Computed values

HSE06 + transition-state theory with r2SCAN prefactors predicts that an O vacancy holding one H in amorphous In-Sb oxide (In:Sb = 5:1) (mean over sites) (remark: a learned potential made the glass; not checked against measurements; in r2SCAN it would probably ionise first at some sites) has a log10 rate constant (s⁻¹) at 100 °C for transfer of H from metal to oxygen forming OH, lowest-barrier path, charge state +1 of 1.7, a log10 rate constant (s⁻¹) at 250 °C for transfer of H from metal to oxygen forming OH, lowest-barrier path, charge state +1 of 4.9 and a log10 rate constant (s⁻¹) at 400 °C for transfer of H from metal to oxygen forming OH, lowest-barrier path, charge state +1 of 6.7.
HSE06 + transition-state theory with r2SCAN prefactors predicts that an O vacancy occupied by two H in amorphous Ga-Zn oxide with Ga:Zn = 5:1 (mean over sites) (remark: a learned potential made the glass; not checked against measurements) has a log10 rate constant (s⁻¹) for the lowest-barrier formation of H<sub>2</sub> from two metal-bound H, q = 0, T = 100 °C of -5.0, a log10 rate constant (s⁻¹) for the lowest-barrier formation of H<sub>2</sub> from two metal-bound H, q = 0, T = 250 °C of 0.2 and a log10 rate constant (s⁻¹) for the lowest-barrier formation of H<sub>2</sub> from two metal-bound H, q = 0, T = 400 °C of 3.1.
HSE06 (relaxed in HSE06) + transition-state theory with r2SCAN prefactors predicts that an O vacancy that has trapped two H in amorphous In–Ga–Zn oxide of composition In:Ga:Zn = 1:4:1 (mean over sites) (remark: a learned potential made the glass; not checked against measurements) has a common logarithm of the jump frequency in s⁻¹ for the lowest-barrier H migration step among metal cations, charge state 0, at 100 °C of 1.3.
HISS + transition-state theory with r2SCAN prefactors gives interstitial O in amorphous In-Ga-O with an In/Ga atomic ratio of 1/5 (mean over sites) (remark: a learned potential made the glass; not checked against measurements; it may sooner change its charge at most sites; a lower hop is often missed) a log10 k<sub>hop</sub>, O-O bond passing to a different O pair via the lowest barrier, k in s⁻¹, q = 0, 100 °C of -10.3, a log10 k<sub>hop</sub>, O-O bond passing to a different O pair via the lowest barrier, k in s⁻¹, q = 0, 250 °C of -3.5 and a log10 k<sub>hop</sub>, O-O bond passing to a different O pair via the lowest barrier, k in s⁻¹, q = 0, 400 °C of 0.2.